First-principles data

Q: What does r2SCAN+SOC give for a neutral Ti vacancy (VTi) in Ti2MoAl in No. 123 (simulation box of 32 atoms)?
A: The density of electronic states g(E) within roughly 0.4 eV on either side of the Fermi level is 0.759 states/eV per atom.

Q: What does r2SCAN-L give for HfTi3N in No. 38?
A: The density of electronic states g(E) within roughly 0.4 eV on either side of the Fermi level is 0.851 states/eV per atom.

Q: What does DFT-PBEsol give for the orthorhombic CrB(1 0 0) surface (film thickness 7.2 Å)?
A: The total magnetic moment per atom is 0.2 μ_B/atom.

Q: What does PBEsol+DMFT give for a neutral H interstitial defect (H_i) in Ta4CoP in No. 124 (simulation box of 24 atoms)?
A: The long-time d-shell moment in the paramagnet (maximum over sites) is 0.101 Bohr magnetons and the max. instantaneous d moment is 1.448 Bohr magnetons.

Task: estimate the DFT-r2SCAN result for a neutral As vacancy (VAs) (site 1 of 2) in Ga6NP3As2 in No. 1 (simulation box of 24 atoms).
Answer: mean radial displacement of the defect's first coordination shell (positive outward) -0.244 Å and displacement d_max of the most displaced host atom 0.715 Å

Q: What does BEEF-vdW give for V3RuTe6 in No. 148 (remark: not the ground state)?
A: The volume per atom is 24 Å3/atom.

Q: What does BEEF-vdW give for Mn6Co6WGe5 in No. 8 (closely spaced impurity pair)?
A: The density of electronic states g(E) within roughly 0.4 eV on either side of the Fermi level is 0.864 states/eV per atom, the spin polarization near E_F is -8.37 %, the cell spin magnetic moment is 27.57 Bohr magnetons and the largest local magnetic moment (spin contribution) is 2.772 Bohr magnetons.

Task: estimate the DD-r2SCANH result for Cu4In3GaO8 in No. 10.
Answer: computed largest gap near E_F 2.273 eV and computed E_LUMO − E_HOMO 2.273 eV

Q: What does PET-OMat-S (machine-learned potential) give for the (001) surface of rock-salt ThN in Fm-3m (12.8 Å film)?
A: The surface energy per unit area is 1.0 J/m².

Q: What does DFT-r2SCAN give for Ba2Pb2Hf3ZrO12 in No. 115?
A: The m_e* is 0.39 mₑ.

Q: What does r2SCAN+D4 give for the Fr4OCl2(1 0 0) surface in No. 139 (film thickness 11.6 Å)?
A: The E_vac − E_VBM is 2.1 eV.

Task: estimate the DFT-HSE06 result for the (11-20) surface of InGa3P3As in R3m (4.0 Å film).
Answer: E_vac − E_VBM 5.9 eV

Task: estimate the rVV10 result for BiAsSe3 in R3m.
Answer: ΔH_f -0.2 eV/atom

Task: estimate the MACE-MPA-0+D3(BJ) (machine-learned potential) result for In3GaAlAs3Sb2 in Cm.
Answer: longitudinal sound velocity v_l (polycrystalline) 3.886 km/s, shear sound speed (polycrystalline) 1.939 km/s and Debye temperature from elastic constants 212.3 K

Task: estimate the DFT-PBEsol result for Pd7Cu4Ga in No. 164 (remark: without LO-TO splitting).
Answer: ω_max(Γ) 244 cm⁻¹

Q: What does SOGGA give for Ta3Nb3Pt2 in No. 155?
A: The reflectivity R(λ = 589 nm) is 63.35 %, the refractive index at 589 nm is 4.169, the extinction coefficient k at 589 nm is 4.334, the refractive index at 193 nm is 2.067 and the extinction coefficient k at 193 nm is 2.680.